Computed values

Formula	System	Method	Remark	Result
cubic BN (F-43m) with Ge at 3.12% of the N positions and a dopant density of 2.7 × 10²¹ /cm³	neutral dopant in a 3m configuration, repeated periodically, cell clamped at the dopant-free r2SCAN lattice, SO coupling ignored	TASK on r2SCAN geometries	not checked against measurements; another form is close in energy, and other methods may prefer it	calculated mean energy of the 2nd-lowest spin-minority impurity band within the band gap above the VB edge 3.19 eV; calculated lower band edge of the second-lowest minority-channel impurity band in the gap above EV 2.89 eV; calculated upper edge of the second-lowest minority-channel impurity band within the gap, above the valence-band edge 3.48 eV; filling of the second-lowest spin-minority impurity band within the gap 0.0 %; Ge share of the second-lowest minority-spin impurity band in the gap 37 %; contribution of the neighbors of Ge to the second-lowest minority-spin impurity band in the gap 27 %
4H-SiC (P63mc) with a substitutional V concentration of 1.3×10²¹/cm³ (2.78% of C lattice sites)	periodic array of neutral dopants, hexagonal site beside 4 Si, at the undoped r2SCAN lattice, site symmetry m, no SOC	TASK on r2SCAN geometries	not checked against measurements; another form is close in energy, and other methods may prefer it	calculated mean energy of the 2nd-lowest spin-minority impurity band within the band gap above the VB edge 1.04 eV; calculated lower band edge of the second-lowest minority-channel impurity band in the gap above EV 0.83 eV; calculated upper edge of the second-lowest minority-channel impurity band within the gap, above the valence-band edge 1.32 eV; filling of the second-lowest spin-minority impurity band within the gap 100 %; V share of the second-lowest minority-spin impurity band in the gap 45 %; contribution of the neighbors of V to the second-lowest minority-spin impurity band in the gap 23 %
oxygen-doped 4H-SiC (P6_3mc) with [O_Si] = 7.6×10²⁰ cm⁻³ (1.56% of that sublattice)	periodic array of neutral dopants, hexagonal site beside 4 C, at the undoped r2SCAN lattice, site symmetry m, no SOC	HSE06 on r2SCAN geometries	not checked against measurements; another form is close in energy, and other methods may prefer it	calculated mean energy of the 2nd-lowest spin-minority impurity band within the band gap above the VB edge 3.01 eV; calculated lower band edge of the second-lowest minority-channel impurity band in the gap above EV 2.90 eV; calculated upper edge of the second-lowest minority-channel impurity band within the gap, above the valence-band edge 3.19 eV; filling of the second-lowest spin-minority impurity band within the gap 0.0 %; O share of the second-lowest minority-spin impurity band in the gap 9 %; contribution of the neighbors of O to the second-lowest minority-spin impurity band in the gap 49 %
3C-SiC crystal (F-43m) with 1.5×10²¹ magnesium atoms per cubic centimeter incorporated on 3.12% of its silicon sites	regularly spaced neutral dopants, constrained to the pristine r2SCAN cell, no SO coupling	r2SCAN meta-GGA	not checked against measurements; its carriers are neither clearly free nor bound; the valence band edge is ill-defined	calculated mean energy of the 2nd-lowest spin-minority impurity band within the band gap above the VB edge 0.52 eV; calculated lower band edge of the second-lowest minority-channel impurity band in the gap above EV 0.45 eV; calculated upper edge of the second-lowest minority-channel impurity band within the gap, above the valence-band edge 0.60 eV; filling of the second-lowest spin-minority impurity band within the gap 4 %; Mg share of the second-lowest minority-spin impurity band in the gap 5 %; contribution of the neighbors of Mg to the second-lowest minority-spin impurity band in the gap 43 %